formula & space group & functional & linear dichroism of the O K edge [Mb] & depth of the O K edge's first peak under the conduction band by the Bethe-Salpeter equation [eV] \\
\hline
Ba5OS4 & I4 & BSE on r2SCAN & 1.02 & -0.4 \\
thortveitite-type Sc$_{2}$Si$_{2}$O$_{7}$ & - & BSE on r2SCAN & 1.567 & 1.7 \\
orthorhombic Ca$_{3}$CdO$_{4}$ & #59 & BSE on r2SCAN & 1.98 & -1.0 \\
triclinic BiZrO$_{4}$ & #2 & BSE on r2SCAN & 4.02 & 1.0 \\
triclinic Hg$_{2}$CdO$_{2}$(SO$_{4}$) & #2 & BSE on r2SCAN & 2.69 & -3.5 \\
orthorhombic Li$_{2}$SiO$_{3}$ & #36 & BSE on r2SCAN & 1.596 & 0.5 \\
rhombohedral ZnAl$_{10}$O$_{16}$ & #160 & BSE on r2SCAN & 0.98 & -0.3 \\
Y3ScO6 & R-3 & BSE on r2SCAN & 2.25 & 1.0 \\
triclinic Y$_{4}$Zr$_{3}$O$_{12}$ & #2 & BSE on r2SCAN & 3.35 & 0.8 \\